intermetallic SrLa₃MgIn₃ in R3m, rhombohedral by r²SCAN → density of states within about 0.4 eV of the Fermi level 0.643 states/eV per atom, energy of mixing from La4MgIn3 and Sr4MgIn3 in the R-3m structure -2.943 meV/atom
YBiO4 in P2/c, (001) surface, 5.4 Å film by PBEsol → ionization potential 7.25 eV
intermetallic Mg₂Au₂Ag₃ in C2/m, monoclinic, (001) surface, film thickness 12.9 Å by MACE-MPA-0 (machine-learned potential) → surface energy 0.78 J/m²
Li₂H₂Zn₂C₂SeO₇ in Cm, monoclinic, closely spaced impurity pair by r²SCAN → interaction energy of the pair (negative for attraction) 0.035 eV
TaAlB (tantalum aluminum boride) in Cmcm, orthorhombic, (100) surface, film thickness 4.9 Å by HISS → work function 4.87 eV
intermetallic Pd₅Ni₂ in I4/mmm, tetragonal, (100) surface, film thickness 6.7 Å by LDA → net moment 0.37 μB per atom
Sr₃Mn₂FeO₉ (strontium manganese iron oxide) in P3m1, trigonal, Na_Sr (site 2 of 3), 1 out of 9 by r²SCAN-L (remark: doubtful: it includes the strain energy of another functional's geometry) → substitution energy 4.22 eV
Cs₃CdH₅ (cesium cadmium hydride) in I4/mcm, tetragonal, neutral Va_Cd, supercell size: 36 atoms, reference: pure elements by PBEsol → defect formation energy 1.24 eV
hexagonal lanthanum bromide, (0001) surface, film thickness 6.7 Å by r²SCAN → ionization potential 6.80 eV
Ga₂NAs in Pm, monoclinic, C_N (site 3 of 3), 1 out of 6 by SCAN+rVV10 → density of states within about 0.4 eV of the Fermi level 0.093 states/eV per atom
Ag₂ZnAsS₄ in I4̄, tetragonal by LDA → density of states within about 0.4 eV of the Fermi level 0.302 states/eV per atom
intermetallic TiNb₂Ru₃ in P3̄m1, trigonal, (101̄0) surface, film thickness 3.8 Å by PBEsol → work function 4.05 eV
intermetallic Pt₂Pd₇ in P6̄2m, hexagonal by PET-OMAD-S (machine-learned potential) → lowest optical phonon at the zone centre (negative if imaginary) 19.79 cm⁻¹
Sr₂CoPtN (strontium cobalt platinum nitride) in P4/mmm, tetragonal, neutral Va_Sr, supercell size: 30 atoms, reference: pure elements by AM05 (remark: doubtful: it includes the strain energy of another functional's geometry) → defect formation energy 3.94 eV
La4Pt2Pd2As3P in Imm2 by PBEsol → theoretical band gap 0.00 eV
intermetallic Sr₅Mg, (101̄0) thin film, approximately 12 Å in thickness, {11-20}-oriented in the parent hexagonal frame, cadmium in place of the outermost strontium by PBEsol (remark: doubtful) → density of states within about 0.2 eV of the Fermi level 1.111 states/eV per atom